[HSE06 (partly with r²SCAN force constants) + T-matrix and Boltzmann transport] 4H-silicon carbide, P_Si, 4H structure, k site of the Si sublattice, defect charge +1, 1e20 defects per cm³, phonon-carrier scattering excluded (remark: the same calculation in r2SCAN missed its lab check on dopants that give free carriers): mean phonon-defect scattering rate from the mass change alone (2 THz) = 0.00076 ns⁻¹, mean phonon-defect scattering rate from the mass change alone (3 THz) = 0.0041 ns⁻¹, mean phonon-defect scattering rate from the mass change alone (4 THz) = 0.014 ns⁻¹, mean phonon-defect scattering rate from the mass change alone (6 THz) = 0.092 ns⁻¹, mean phonon-defect scattering rate from the mass change alone (8 THz) = 0.64 ns⁻¹, mean phonon-defect scattering rate from the mass change alone (12 THz) = 1.9 ns⁻¹
[PBEsol (partly with r²SCAN force constants) + T-matrix and Boltzmann transport] beta-Ga2O3 (space group C2/m), Sb on Ga's site, octahedral Ga site, charge +2, no free-carrier scattering, 1e20 defects/cm³ (remark: the same calculation in r2SCAN missed its lab check on dopants that give free carriers; the longest shear waves are probably too slow): mean phonon-defect scattering rate from the mass change alone (1 THz) = 0.056 ns⁻¹